{"formula": "Ba2Se3", "sg": "I41md", "xc": "r2SCAN+rVV10", "G [GPa]": 17.3, "modulus of elasticity in tension [GPa]": 44.6, "Poisson's ratio (μ)": 0.29, "D_calc [g/cc]": 5.36, "bulk modulus [GPa]": 34.6, "A_U": 0.60}
{"formula": "ordered Sr0.25Ca0.75", "sg": "C2/m", "xc": "r2SCAN", "G [GPa]": 7.2, "modulus of elasticity in tension [GPa]": 18.9, "Poisson's ratio (μ)": 0.30, "D_calc [g/cc]": 1.86, "bulk modulus [GPa]": 15.9, "A_U": 3.5}
{"formula": "Pd3Ge", "sg": "Pm-3m", "xc": "r2SCAN", "G [GPa]": 55.2, "modulus of elasticity in tension [GPa]": 150, "Poisson's ratio (μ)": 0.36, "D_calc [g/cc]": 11, "bulk modulus [GPa]": 178, "A_U": 0.57}
{"formula": "MgCo2Al", "sg": "P4/mmm", "xc": "r2SCAN", "G [GPa]": 82.5, "modulus of elasticity in tension [GPa]": 190, "Poisson's ratio (μ)": 0.15, "D_calc [g/cc]": 5.41, "bulk modulus [GPa]": 90.7, "A_U": 0.51}